At the transition-state theory with Eckart tunneling on ωB97M-V//ωB97X-D3(BJ) level, the ligand-exchange pathway from NbI<sub>5</sub> + Si<sub>2</sub>H<sub>6</sub> to NbHI<sub>4</sub> + SiH<sub>3</sub>SiH<sub>2</sub>I in the gas phase (remark: not checked against measurements) shows a log10 P<sub>rxn</sub> (per collision, T = 100 °C, high-pressure limit) of -12.8, a log10 P<sub>rxn</sub> (per collision, T = 200 °C, high-pressure limit) of -11.3, a log10 P<sub>rxn</sub> (per collision, T = 300 °C, high-pressure limit) of -10.3 and a log10 P<sub>rxn</sub> (per collision, T = 400 °C, high-pressure limit) of -9.6.